Calculated properties

Q: What does DFT-r2SCAN give for diffusion of the pair of substitutional Si and a vacancy on Ru sites along the Σ5 (210)[001] symmetric tilt grain boundary in CsCl-type RuAl (remark: not checked against measurements)?
A: The defect segregation energy, E_seg, from the RuAl bulk to the boundary (negative for attraction) is -2.86 eV.